First-principles data

According to EAM (force field), B2 CoAl (remark: without LO-TO splitting) has a highest zone-center phonon frequency of 293 cm-1. At the PET-OMat-S (machine-learned potential) level, Na2MgSn (P63/mmc) (-1.5% biaxial strain in the (0001) plane) (remark: without LO-TO splitting) shows a highest zone-center phonon frequency of 242 cm-1. At the r²SCAN level, cubic TiPtSi (#216) (remark: without LO-TO splitting) shows a highest zone-center phonon frequency of 294 cm-1. At the PET-OMat-S (machine-learned potential) level, orthorhombic ordered Sn0.5Ge0.5O2 (#65) (ε_[010] = +2.4%, uniaxial) (remark: without LO-TO splitting) shows a highest zone-center phonon frequency of 713 cm-1. At the MACE-MPA-0+D3(BJ) (machine-learned potential) level, monoclinic Ce3TiO8 (#12) (remark: without LO-TO splitting) shows a highest zone-center phonon frequency of 571 cm-1. At the rigid-ion Morse (force field) level, SnSiO4 (P321) (remark: without LO-TO splitting) shows a highest zone-center phonon frequency of 1046 cm-1. At the GGA-PBEsol level, orthorhombic InAlAsSb (#25) (ε_[001] = +1.2%, uniaxial) (remark: without LO-TO splitting) shows a highest zone-center phonon frequency of 324 cm-1. According to PET-OMat-S (machine-learned potential), trigonal WNbAlC (#164) (remark: without LO-TO splitting) has a highest zone-center phonon frequency of 638 cm-1.